Computed values

According to HSE06 hybrid DFT, intermetallic La3Pt4Ga4 [C2/m] has a DOS near E_F (about ±0.4 eV) of 0.395 states/eV per atom.
According to HSE06 hybrid DFT, the neutral point defect V_Pd (next to 12 Pd) in palladium telluride (Pd7Te) [Fm-3m] (32-atom cell) has a DOS near E_F (about ±0.4 eV) of 0.854 states/eV per atom.
At the HSE06 hybrid DFT level, the point defect In_Sn in intermetallic YRh2Sn [P63/mmc] (1 in 8) shows a DOS near E_F (about ±0.4 eV) of 0.501 states/eV per atom.
At the DFT-LDA level, the point defect Zn_Ti in r-Al2Ti (1 in 8) shows a DOS near E_F (about ±0.4 eV) of 0.464 states/eV per atom.
At the HSE06+D3(BJ) level, the neutral point defect V_Te (site 1 of 4) in ordered Zr0.75Ti0.25Te2 [C2/m] (24-atom cell) shows a DOS near E_F (about ±0.4 eV) of 0.215 states/eV per atom.
At the HISS level, the point defect Sc_Ti in ordered Hf0.75Ti0.25Al2 [R3m] (1 in 4) shows a DOS near E_F (about ±0.4 eV) of 0.251 states/eV per atom.
At the rVV10 level, Ti3TaS2Te5Se [Pm] shows a DOS near E_F (about ±0.4 eV) of 0.561 states/eV per atom.
According to r2SCAN meta-GGA, U2Ni12P7 [P-6] has a DOS near E_F (about ±0.4 eV) of 0.775 states/eV per atom, a spin polarisation in the vicinity of the Fermi level of 19.94 % and a largest single-site spin moment (m_max) of 2.053 Bohr magnetons.
At the DFT (PBEsol) level, intermetallic CaMg3La2Pt4 [C222] shows a DOS near E_F (about ±0.4 eV) of 0.521 states/eV per atom, a Hill shear modulus of 18.13 GPa, a VRH-averaged elastic modulus E of 50.77 GPa, a highest Γ-point phonon frequency of the simulation cell of 342.9 cm-1, a mixing enthalpy with respect to I4/mmm Mg2LaPt2 and I4/mmm Ca2LaPt2 of 7.039 meV/atom and a polycrystalline Poisson's ratio ν (Hill average) of 0.400.
According to BEEF-vdW, intermetallic RuNi2Al3 [P-3m1] has a DOS near E_F (about ±0.4 eV) of 0.531 states/eV per atom.
According to vdW-DF-cx, the neutral point defect V_Bi in Au3InSbBi [P21/m] (24-atom cell) has a DOS near E_F (about ±0.4 eV) of 0.411 states/eV per atom.
At the optB86b-vdW level, the neutral point defect V_As in AsP3 [R3m] (64-atom cell) shows a DOS near E_F (about ±0.4 eV) of 0.201 states/eV per atom.
According to HSE06 hybrid DFT, Ge substituting for Pd in Pd2B [Pnnm] (1 in 16) has a DOS near E_F (about ±0.4 eV) of 0.202 states/eV per atom.
According to r2SCAN meta-GGA, Pd6Ba2BAs [R-3m] has a DOS near E_F (about ±0.4 eV) of 0.483 states/eV per atom.
At the rMS-RPBEl level, Ag substituting for Ru (site 2 of 2) in Ru3Pt5 [P4/mmm] (8.33% Ag) shows a DOS near E_F (about ±0.4 eV) of 1.249 states/eV per atom.
According to v2-sregTM, the neutral point defect V_Ti (site 2 of 2) in hafnium zirconium titanium nitride (Hf3Zr3Ti2N8) [Cm] (48-atom cell) has a DOS near E_F (about ±0.4 eV) of 0.322 states/eV per atom.
At the HSE06 hybrid DFT level, the point defect S_N in Rh2LaB2N [I4/mmm] (1 in 5) shows a DOS near E_F (about ±0.4 eV) of 0.126 states/eV per atom.
At the OFR2 level, the point defect In_Zn (site 2 of 2) in ZnSbN [Cm] (1 in 10) (remark: doubtful: the average over energy may be far from the value at the Fermi level itself, and can even change the other way) shows a DOS near E_F (about ±0.4 eV) of 0.168 states/eV per atom.
According to r2SCAN+SOC, the point defect Co_Au in beta-AuTi3 [Pm-3n] (25% Co) has a DOS near E_F (about ±0.4 eV) of 1.108 states/eV per atom.
At the HISS level, the point defect Ag_Au (4-fold site) in barium gold germanide (BaAu3Ge) [C2/m] (1 in 18) shows a DOS near E_F (about ±0.4 eV) of 0.334 states/eV per atom.
At the MS-PBEl level, the neutral point defect V_Ti in intermetallic Ti2Ir [I4/mmm] (27-atom cell) shows a DOS near E_F (about ±0.4 eV) of 0.794 states/eV per atom.
At the vdW-DF3-opt1 level, intermetallic Hf2Zr2Al3 [Cmmm] shows a DOS near E_F (about ±0.4 eV) of 0.583 states/eV per atom.
According to r2SCAN meta-GGA, the point defect Co_Sn in NiAs-type SnIr (16.7% Co) has a DOS near E_F (about ±0.4 eV) of 0.535 states/eV per atom, a spin polarisation in the vicinity of the Fermi level of -20.31 %, a net spin magnetization integrated over the cell of 2.984 Bohr magnetons and a largest single-site spin moment (m_max) of 2.370 Bohr magnetons.
According to WC, the point defect Nb_Co in L12 Pt3Co (25% Nb) has a DOS near E_F (about ±0.4 eV) of 1.285 states/eV per atom, a spin polarisation in the vicinity of the Fermi level of -45.37 %, a net spin magnetization integrated over the cell of 8.527 Bohr magnetons and a largest single-site spin moment (m_max) of 2.016 Bohr magnetons.
At the rVV10 level, Mo2Nb2S7Se [Pm] shows a DOS near E_F (about ±0.4 eV) of 0.558 states/eV per atom.
According to HISS, the point defect Rb_Ba (12-fold site) in intermetallic Ba2CaAu [R3m] (12.5% Rb) has a DOS near E_F (about ±0.4 eV) of 0.916 states/eV per atom.
At the HISS level, strontium palladium antimonide (Sr3Pd4Sb4) [Pmmm] shows a DOS near E_F (about ±0.4 eV) of 0.223 states/eV per atom.
At the MS-B86bl level, CaSb3 [C2/m] shows a DOS near E_F (about ±0.4 eV) of 0.214 states/eV per atom.
According to N12, the neutral point defect Cu_Al in intermetallic Mo5CuAl2 [P-4m2] (32-atom cell) has a DOS near E_F (about ±0.4 eV) of 0.665 states/eV per atom.
At the r2SCAN+rVV10+SOC level, intermetallic MgPtPd2 [P4/mmm] shows a DOS near E_F (about ±0.4 eV) of 0.783 states/eV per atom.
At the r2SCAN meta-GGA level, the neutral point defect V_Y in lanthanum yttrium gold silicide (LaYAuSi3) [Fmmm] (24-atom cell) shows a DOS near E_F (about ±0.4 eV) of 0.356 states/eV per atom.
At the optB86b-vdW level, intermetallic SrLa3Au4 [P4/mmm] shows a DOS near E_F (about ±0.4 eV) of 0.822 states/eV per atom.